First-principles data

LiCaAs (P4/nmm, #129) was studied in mBEEF (remark: doubtful), where its hole mass (harmonic mean over directions) equals 1.329 m_e.

Within HSE06, Rb<sub>4</sub>Li<sub>2</sub>BiSb (Amm2, #38) is found to have a lowest optical phonon at the zone centre (negative if imaginary) of 41.57 cm⁻¹.